First-principles data

At the TPSSh level, Al2GaS3 (No. 12) (remark: doubtful: it includes the strain energy of another functional's geometry) shows an energy of mixing from GaS and AlS in the C2/m structure of -7.193 meV/atom.